Simulation summary

PBEsol on r2SCAN geometries run on TaN(001)/m-HfO₂(001)/TaN(001) MIM structure, interstitial O (3.4 Å into the electrode from the electrode's outer plane; nearest its centre are O at 0.0 Å, Ta at 2.0 Å and Ta at 2.0 Å) in a stack (remark: atoms' shifts narrowly missed their lab check; one small model of the interface; the stack has a lower, rebuilt form; includes a wider rearrangement of the stack) finished: initial-state contribution to the defect-induced N 1s binding-energy shift of an atom 2.5 Å from the defect's center = -0.11 eV, initial-state contribution to the defect-induced N 1s binding-energy shift of an atom 3.2 Å from the defect's center = 0.16 eV, initial-state contribution to the defect-induced Ta 4f binding-energy shift of an atom 3.3 Å from the defect's center = 0.16 eV, initial-state contribution to the defect-induced N 1s binding-energy shift of an atom 3.3 Å from the defect's center = 0.14 eV, initial-state contribution to the defect-induced N 1s binding-energy shift of an atom 3.4 Å from the defect's center = 0.01 eV, initial-state ΔBE(Ta 4f) due to the defect (single atom, lower ΔBE of 2 site types 3.5 Å from defect center) = -0.06 eV